- SrNi4C in P6/mmm: r2SCAN atomic volume 12.7 Å³ per atom
- GaMgZn2 in Cmcm: r2SCAN atomic volume 16.8 Å³ per atom
- AgAl2Pd2Sc in P-3m1: r2SCAN atomic volume 16.4 Å³ per atom
- FePt2 in Cmcm: r2SCAN atomic volume 14.5 Å³ per atom
- C12H14Cl2N2Zn in C2/c: r2SCAN+rVV10 atomic volume 10.4 Å³ per atom
- Cl2IIn in P-1: r2SCAN+rVV10 atomic volume 31.6 Å³ per atom
- AlC2SnZr4 in P-6m2: r2SCAN atomic volume 17.7 Å³ per atom
- Pt3S2Sb2 in I213: r2SCAN atomic volume 20.6 Å³ per atom
- Br6KLiNp in P-31c: r2SCAN+rVV10 atomic volume 33.5 Å³ per atom
- C10H14N2O3 in P-1: r2SCAN+rVV10 atomic volume 8.4 Å³ per atom
- GaOPtSc4 in Cmcm: r2SCAN atomic volume 18.1 Å³ per atom
- C13H9CoNO5 in C2/c: r2SCAN+rVV10 atomic volume 10.6 Å³ per atom
- LaP2Pd5 in Immm: r2SCAN atomic volume 16.9 Å³ per atom
- Ag2Ga2Sc in R-3m: r2SCAN atomic volume 17.7 Å³ per atom
- K5PaSe5 in C2/m: r2SCAN+rVV10 atomic volume 34.5 Å³ per atom
- C42H30N2O2 in P-1: r2SCAN+rVV10 atomic volume 9.3 Å³ per atom
- ScFeSi2 in Cmce: r2SCAN atomic volume 14.1 Å³ per atom
- Cu2F9K3Zn in C2: r2SCAN+U atomic volume 13.2 Å³ per atom
- GeHSe in Immm: r2SCAN+rVV10 atomic volume 21.1 Å³ per atom
- Ba2LaAl2As4 in C2/m: r2SCAN+rVV10 atomic volume 27.5 Å³ per atom
- ClCuF3Rb2 in Aea2: r2SCAN atomic volume 20.7 Å³ per atom
- La2Mg2Zn15 in R-3m: r2SCAN atomic volume 16.9 Å³ per atom
- CaNi2Al4 in Pnma: r2SCAN atomic volume 15.8 Å³ per atom
- K2NaV3F12 in R-3: r2SCAN+U atomic volume 15.3 Å³ per atom